Calculated properties

Crystal	System	Functional	Result
wurtzite ZnO with Cd on 25% of the cation sites	(0001) film at -1% biaxial strain, one quasi-random Zn36Cd12O48 cell, uniform polarization reversal through the layered hexagonal structure	r2SCAN+rVV10	volume per cation site (TS) 22.00 Å3; c/a ratio at the saddle point 1.432; computed band-gap energy (at the transition state) 1.2 eV
Zn-W co-doped Pbcn Hf$_{0.5}$Zr$_{0.5}$O$_{2}$ (3.12 cat.% Zn, 3.12 cat.% W)	stress-free, one quasi-random Hf15Zr15ZnWO64 cell	r2SCAN+rVV10	V per cation 36.40 Å3